Computed values

formula; case; theory; remark; result
amorphous Si3N4 with 4.3 NH2 and 4.3 NH per nm²; "reaction [C5H9O2]* + HfCl4 → Cl* + [C5H9O2]HfCl3 at a full inhibitor layer of pivalic acid (bound by tBuCOOH + NH2* → C5H9O2* + NH3; 3.4 per nm²), less one molecule per cell,, 1.16 nm² cell, gas at 10 Pa"; transition-state theory on rev-vdW-DF2//r2SCAN+rVV10; "not checked against measurements; an unconfirmed saddle; its edge-sharing tetrahedra may be unusually reactive; one patch of a glass that a learned potential made; the slab has a lower form; with estimated vibrations"; log10(k/s⁻¹) from the adsorbed state at 250 °C -4.3
OH-terminated amorphous HfO2 (6.7 OH nm⁻²); "reaction O-[C3H9Si]* + Hf(NMe2)4 → O-Hf(NMe2)3* + [C3H9Si]NMe2 (Hf(NMe2)4 = tetrakis(dimethylamido)hafnium) at a full inhibitor layer of chlorotrimethylsilane (bound by SiMe3Cl + H* → SiC3H9* + HCl; 2.5 per nm²), less one molecule per cell,, 1.19 nm² supercell, gas pressure 10 Pa"; transition-state theory on HSE06-D3(BJ)//r2SCAN+rVV10; "not checked against measurements; from a constrained structure, not a true saddle; one patch of a glass that a learned potential made; other bonds change too; with estimated vibrations"; log10(k/s⁻¹) from the adsorbed state at 250 °C -3.9
clean Ru(0001) surface; "reaction Ru(tmm)(CO)3 → C7H5O3Ru* + H* (by C-H scission; Ru(tmm)(CO)3 = tricarbonyl(trimethylenemethane)ruthenium) at a full inhibitor layer of butylphosphonic acid (bound by BuPO3H2 → PC4H10O3* + ½ H2; 5.7 per nm²), 1.57 nm² supercell, gas pressure 10 Pa"; transition-state theory on optB88-vdW//r2SCAN+rVV10; "not checked against measurements; a surface atom is drawn up, over an unknown barrier; from a constrained structure, not a true saddle; its electronic state is in doubt; the reference layer relaxed to a lower form; with estimated vibrations"; log10(k/s⁻¹) from the adsorbed state at 250 °C -64.6
amorphous SiO2 after drying, with exposed, strained Si and a free OH coverage of 1.4 per nm²; reaction GeCl4 → GeCl3* + Cl* (opening one of the surface's Si-O bonds), 1.45 nm² supercell, gas pressure 10 Pa; transition-state theory on HSE06-D3(BJ)//r2SCAN+rVV10; "r2SCAN+rVV10 missed its lab check on sticking probabilities; one patch of a glass that a learned potential made; the slab has a lower form; with estimated vibrations"; log10(k/s⁻¹) from the adsorbed state at 250 °C 5.9
hydroxylated m-ZrO2(-111) slab carrying 4.5 bridging OH per nm²; "reaction O-H* + MoCl5 → O-MoCl4* + HCl at a full inhibitor layer of butylphosphonic acid (bound by BuPO3H2 + OH* → PC4H10O3* + H2O; 4.5 per nm²), less one molecule per cell,, 1.33 nm² supercell, gas pressure 10 Pa"; transition-state theory on optB88-vdW//r2SCAN+rVV10; "not checked against measurements; an unconfirmed saddle; the reference layer relaxed to a lower form; with estimated vibrations"; log10(k/s⁻¹) from the adsorbed state at 400 °C -0.2
bare Co(0001); "reaction [C5H7O2]* + MoO2Cl2 → Cl* + [C5H7O2]MoO2Cl* at a full inhibitor layer of acetylacetone (enol) (bound by Hacac → C5H7O2* + ½ H2; 2.7 per nm²), 1.47 nm² cell, gas at 10 Pa"; transition-state theory on rev-vdW-DF2//r2SCAN+rVV10; "not checked against measurements; a structure isn't fully relaxed; from a constrained structure, not a true saddle; the adsorbed precursor is ionized, so this holds only at about one per cell; with estimated vibrations"; log10(k/s⁻¹) from the adsorbed state at 400 °C 8.5
bare W(110); "reaction HfCp(NMe2)3 → Hf(C5H5)(NMe2)2* + NMe2* (HfCp(NMe2)3 = (cyclopentadienyl)tris(dimethylamido)hafnium) at a full inhibitor layer of N,N-dimethylaniline (bound by PhNMe2 → C8H10N* + ½ H2; 2.0 per nm²), 1.48 nm² cell, gas at 10 Pa"; transition-state theory on optB88-vdW//r2SCAN+rVV10; "not checked against measurements; from a constrained structure, not a true saddle; with estimated vibrations"; log10(k/s⁻¹) from the adsorbed state at 250 °C -55.6
OH-terminated amorphous Al2O3 (7.2 OH nm⁻²); "reaction [C2H3O2]* + MoOCl4 → Cl* + [C2H3O2]MoOCl3* at a full inhibitor layer of acetic acid (bound by AcOH + OH* → C2H3O2* + H2O; 5.4 per nm²), less one molecule per cell,, 1.11 nm² supercell, gas pressure 10 Pa"; transition-state theory on HSE06-D3(BJ)//r2SCAN+rVV10; "not checked against measurements; one patch of a glass that a learned potential made; the reference layer relaxed to a lower form; the slab has a lower form; with estimated vibrations"; log10(k/s⁻¹) from the adsorbed state at 400 °C -3.8